Simulation summary

Formula	Case	Theory	Remark	Result
acetylacetone dissociation (Hacac* → acac* + H*) on Mo(321)	Hacac: acetylacetone (enol), acac: acetylacetonate	r2SCAN+rVV10//rev-vdW-DF2	the same calculation in rev-vdW-DF2 missed its lab check	forward barrier E_a,fwd, referenced to the adsorbed reactant 0.57 eV; saddle-point energy with respect to the gaseous reactant -2.76 eV
CH2C(C)O* fragmentation step giving CH2* + CCO* on an Ru(10-11) slab	-	RPBE//rev-vdW-DF2	-	forward barrier E_a,fwd, referenced to the adsorbed reactant 0.44 eV